3C-SiC (F-43m), substitutional Cu on the Si site, spin-polarized, total moment 3 μB at charge state 0 and 2 μB at charge state -1 / HSE06 hybrid DFT (remark: the spin is unsure; such values missed their lab check) / PL FWHM (0 K, hole capture, initial charge -1) 0.32 eV
diamond cubic Si (Fd-3m), Se on Si's site next to Te on Si's site, net spin 0 μB at charge +2 and 1 μB at charge +1 / HSE06 hybrid DFT (remark: such values missed their lab check) / 0 K emission peak width (FWHM) for capture of a CBM electron by the +2 charge state 0.06 eV / PL FWHM (0 K, hole capture, initial charge +1) 0.06 eV
alpha-Al2O3, vacancy on the O sublattice complexed with substitutional Y on the Al site, spin-polarized, total moment 1 μB at charge state +1 and 0 μB at charge state 0 / DD-r2SCAN (remark: such values missed their lab check) / 0 K emission peak width (FWHM) for capture of a CBM electron by the +1 charge state 0.76 eV / PL FWHM (0 K, hole capture, initial charge 0) 0.78 eV